First-principles data

* adsorbed Ni6 cluster on an α-cristobalite SiO$_{2}$(101) slab with areal densities of 2.4 nm⁻² for OSi(CH3)3 and 2.4 nm⁻² for OH, unreacted on the surface: rev-vdW-DF2 (remark: the same calculation in r2SCAN+rVV10 missed its lab check; may include a change of the surface itself; an atom lies within the surface; rests on an intact structure that is metastable against reacting with the surface; the flat form may be barely stable, or a saddle; the flat form isn't level) energy of the non-flat (heaped or upright) geometry referenced to the flat-lying geometry -1.11 eV
* Re_5 cluster on the clean ZrN(100) surface, unreacted on the surface: r²SCAN+rVV10 (remark: this method missed its lab check; the flat form isn't level) energy of the non-flat (heaped or upright) geometry referenced to the flat-lying geometry -1.37 eV
* Sn6 cluster adsorbed on monolayer MoTe$_{2}$, unreacted on the surface: GGA-PBEsol (remark: the same calculation in r2SCAN+rVV10 missed its lab check; the flat form isn't level) energy of the non-flat (heaped or upright) geometry referenced to the flat-lying geometry -1.25 eV
* a 4-atom Co cluster on β-Si3N4(10-10) with 4.5 NH2 and 4.5 NH per nm², unreacted with the surface: HSE06+D3(BJ)//r²SCAN+rVV10 (remark: the same calculation in r2SCAN+rVV10 missed its lab check; may include a change of the surface itself; an atom lies within the surface; the flat form isn't level) energy of the non-flat (heaped or upright) geometry referenced to the flat-lying geometry -0.12 eV